{"formula": "gaseous nOctSH⁺", "case": "doublet, cation of: 1-octanethiol", "xc": "ωB97X-D3(BJ)", "highest Hirshfeld spin population on one CH2 group": 0.28, "Hirshfeld spin population on the SH group": 0.55}
{"formula": "L12 ScGa3", "sg": "Pm-3m", "xc": "RPBE + Boltzmann transport with electron-phonon scattering", "remark": "the same calculation in r2SCAN missed its lab check on Hall coefficients for a constant mean free path", "ordinary weak-field Hall coefficient at 295 K (negative if electron-like) [×10⁻¹⁰ m³/C]": -2.61, "phonon-limited Hall mobility at 295 K [cm²/(V s)]": 18}
{"formula": "vanadium–vacancy pair, with V substituting for W and the vacancy on the S sublattice, in free-standing single-layer 2H-WS₂", "xc": "dielectric-dependent range-separated hybrid r2SCAN", "remark": "such values missed their lab check", "transition level above valence band (+1/0) [eV]": 0.12, "transition level below conduction band (+1/0) [eV]": 2.81, "transition level relative to the vacuum level (+1/0) [eV]": -6.31, "transition level above valence band (0/-1) [eV]": 1.13, "transition level below conduction band (0/-1) [eV]": 1.80, "transition level relative to the vacuum level (0/-1) [eV]": -5.30}
{"formula": "methylated a-SiO₂ (SiOCH model) with 2.8 Si-CH₃ and 1.4 OH per nm²", "case": "reaction O-H* + AlCl3 → O-AlCl2* + HCl at a full inhibitor layer of (dimethylamino)trimethylsilane (bound by SiMe3(NMe2) + H* → SiC3H9* + C2H7N; 0.7 per nm²), lateral cell area: 1.45 nm²", "xc": "r2SCAN+rVV10", "remark": "not checked against measurements; one patch of a glass that a learned potential made; the slab may have a lower form", "reaction energy (from the separated reactants to the separated products) [eV]": 0.56}
{"formula": "amorphous InGaZnO₄ cooled from the melt at 3 K/ps", "case": "O atom (bonded to 1 In, 2 Ga and 1 Zn; 2.69 Å from the defect) at an O vacancy holding one H (charge +1; as H on metal; the missing O was bonded to 1 In, 1 Ga and 1 Zn; nearest metals In at 1.7 Å, Ga at 2.1 Å, Zn at 2.2 Å, Zn at 2.8 Å and Ga at 3.0 Å)", "xc": "HSE06 on r2SCAN geometries", "remark": "such values missed their lab check; a learned potential made the glass", "quadrupole coupling C_Q of ¹⁷O [MHz]": -4.68}
{"formula": "gas-phase dissociative electron attachment e⁻ + InMe(OEt) → InMe + OEt⁻", "xc": "PBE0-D3(BJ)//ωB97X-D3(BJ)", "remark": "not checked against measurements", "thermochemical threshold energy at 0 K [eV]": 0.28}
{"formula": "gas-phase dissociation phenol → Ph + OH", "xc": "B2GP-PLYP-D3(BJ)//ωB97X-D3(BJ)", "remark": "not checked against measurements", "bond dissociation energy at 0 K [eV]": 4.71}
{"formula": "Pt₇Cu", "sg": "Fm3̄m", "xc": "r2SCAN + Boltzmann transport with electron-phonon scattering", "remark": "this method missed its lab check", "phonon-limited resistivity at 295 K [μΩ cm]": 9.80, "electron mean free path at 295 K, as ρλ over the phonon-limited resistivity [nm]": 5.13}
{"formula": "hydrogenated amorphous silicon carbonitride (SiCN:H) with 21% H (modelled as Si46N32C26H28)", "case": "reaction Si-N + NH3 → Si-NH2 + H-N of one molecule with one Si-N bond, at one 1.73 Å bond picked as typical, with the attacked Si bonded to 1 H, 2 N and 1 C, and the leaving N to 3 Si at angles of 123° and 126° to the bond", "xc": "r2SCAN+rVV10", "remark": "barely checked against measurements; the glass is a bond-switching model; other bonds change too; this glass's gap and easiest reactions may be those of defects; probably about 0.2 eV too low, to judge by coupled cluster on molecules; includes the molecule's move from another atom, where it may react more easily; the attacked bond doesn't fully break", "activation barrier (from the molecule's lowest state beside the bond) [eV]": 1.01}
{"formula": "hydrogen-terminated Si(001)-2×1 surface", "case": "reaction SnH4(g) + H* → SnH3* + H2(g) (exchange with a surface group; the molecule's Sn atom gives one of its own H atoms to the leaving group, and takes the surface's) at a surface Si atom, 2.36 nm² slab cell", "xc": "r2SCAN+rVV10", "zero-point correction to the activation barrier (from the adsorbed state) [eV]": -0.11, "zero-point correction to the transition-state energy (relative to the separated reactants) [eV]": -0.08, "zero-point correction to the adsorption energy before reaction [eV]": 0.03, "zero-point correction to the reaction energy (from the separated reactants to the separated products) [eV]": -0.08}
{"formula": "NH₂/NH-terminated amorphous Si₃N₄ (4.3 NH₂/nm², 4.3 NH/nm²)", "case": "reaction N-H* + HfCp(NMe2)3 → N-Hf(C5H5)(NMe2)2* + HNMe2 (HfCp(NMe2)3 = (cyclopentadienyl)tris(dimethylamido)hafnium) at a full inhibitor layer of acetic acid (bound by AcOH + NH2* → C2H3O2* + NH3; 4.3 per nm²), lateral cell area: 1.16 nm²", "xc": "optB88-vdW//r2SCAN+rVV10", "remark": "not checked against measurements; its edge-sharing tetrahedra may be unusually reactive; one patch of a glass that a learned potential made; the slab has a lower form", "reaction energy (from the separated reactants to the separated products) [eV]": 0.25}
{"formula": "gaseous LaCp3", "case": "name: tris(cyclopentadienyl)lanthanum", "xc": "ωB97X-D3(BJ)", "Hirshfeld charge on the La atom [e]": 0.63, "Hirshfeld charge on each cyclopentadienyl ligand [e]": -0.21}
{"formula": "Ga₂O₃ with an amorphous structure", "case": "Ga atom (bonded to 4 O; 3.79 Å from the defect) at interstitial H (charge +1; as a hydroxyl; nearest metals Ga at 2.5 Å, Ga at 2.6 Å, Ga at 2.6 Å, Ga at 3.2 Å and Ga at 3.3 Å)", "xc": "r²SCAN", "remark": "such values missed their lab check; a learned potential made the glass", "quadrupole coupling C_Q of ⁷¹Ga [MHz]": 14.1, "field-gradient asymmetry η": 0.78}
{"formula": "Mo(110), with half a layer of O in threefold hollows (2×1)", "case": "surface Mo atom (bonded to 2 O and 10 Mo, and to Cl of the adsorbate; 1.1 Å below the adsorbate-free surface's top heavy atom) beside adsorbed atomic Cl, coverage 0.89 per nm²", "xc": "RPBE ΔSCF on r2SCAN+rVV10 geometries", "core-level Mo 3d5/2 binding energy (from the Fermi level, calibrated to one measured line) [eV]": 228.31, "core-level Mo 3d5/2 binding-energy shift (relative to the substrate's own line) [eV]": 0.42}
{"formula": "the reaction Al(CH3CH(CH2)CH3)(acac)* → Al(acac)* + CH3CH(CH2)CH3* on Al-terminated RuAl(100)", "case": "acac: acetylacetonate", "xc": "RPBE//rev-vdW-DF2", "remark": "this method puts whole depositions too far uphill", "reaction energy (each species adsorbed separately) [eV]": 0.72}
{"formula": "α-Al2O3", "sg": "R-3c", "case": "interstitial W, charge 0", "xc": "r²SCAN", "remark": "such values missed their lab check, which had only other elements", "initial-state Al 2p binding-energy shift from the perfect crystal (mean over 2 atoms 2.2 Å from the defect's centre) [eV]": -0.43, "initial-state Al 2p binding-energy shift from the perfect crystal (mean over 6 atoms 2.8 Å from the defect's centre) [eV]": -0.08, "initial-state Al 2p binding-energy shift from the perfect crystal (mean over 2 atoms 4.7 Å from the defect's centre) [eV]": 0.38}